Calculations on the (01-12) surface of Co4Rh2O9 (P-3c1) (no spin) with r²SCAN yield an ionisation energy of 5.34 eV. With r²SCAN, we obtain for Li$_{3}$In$_{7}$ (#186) a principal plasma energy ratio ħω_p,mid/ħω_p,max of 0.73, a solar absorptance of a flat surface of 14 %, a visible light transmission (VLT) at 10 nm film thickness of 20 %, a plasmonic figure of merit −ε′/ε″ at 300 nm of 2.34, a reflectivity at 300 nm of 77 % and a 300 nm reflectivity contrast between light polarizations of 6 points. With HSE, we obtain for CuGeSiBAs$_{4}$ (#82) a V/N of 19.1 Å^3/atom. Calculations on Al2VO5 (Cmcm) with r2SCAN+U yield a calculated smallest direct gap of 0.75 eV. Calculations on CsGaSb4 (Pnma) with r²SCAN yield a net magnetic moment μ of 0.00 μB/atom. Calculations on PbSc$_{3}$Te$_{6}$ (#12) with r²SCAN yield a net magnetic moment μ of 0.00 μB/atom. With harmonic phonons in HSE06 (as a correction to r2SCAN's), we obtain for SrCd$_{3}$O$_{4}$ (#167) (element: Sr) a per-axis RMS thermal displacement of Sr atoms at 0 K from HSE06 of 0.0359 Å and a per-axis RMS thermal displacement of Sr atoms at 298 K from HSE06 of 0.069 Å. Calculations on Mo$_{4}$BS$_{8}$Cl$_{3}$ (#174) with r2SCAN+rVV10 yield a ΔH$_{f}$ of -1.02 eV atom⁻¹.